Computed values

Within learned potential, on a structure that it relaxed and DFT didn't, the Ta₃Sn₂C₂ (0001) surface (space group R3̄m) (slab: large) is found to have an E_ads(H) from an ML potential on its own relaxed geometry without DFT relaxation of 0.33 eV.
Within r²SCAN, with faces that a learned potential relaxed and DFT didn't, B-tantalum(V) oxide is found to have a formation energy of a 5 nm nanoparticle from MLIP-relaxed slabs (no DFT relaxation) of -2.968 eV per atom.
Within r²SCAN, Mn₅Co₂₄ (space group I4̄3m) is found to have a formation enthalpy of -0.06 eV per atom.
Within r²SCAN, LiSrAlN₂ (space group P2₁/c) is found to have a ρ_calc of 3.90 g cm⁻³, a formation energy with respect to competing phases of 41 meV atom⁻¹ and a cohesion energy of 4.39 eV per atom.
Ti6TlB11 (space group Cmmm) was studied in r²SCAN, where its cell volume per atom equals 10.0 Å³ per atom.
Bi₂Cd₃OF₁₀ (space group Pm) was studied in r²SCAN+rVV10, where its formation enthalpy equals -2.39 eV per atom.
Ta₁₂Nb₃In₃N₇ (space group P3̄1m) was studied in r²SCAN, where its net spin moment equals 0.00 μB per atom.
K₃TlPt₂Te₄ (space group C2) was studied in r²SCAN+rVV10, where its calculated E_gap equals 0.95 eV.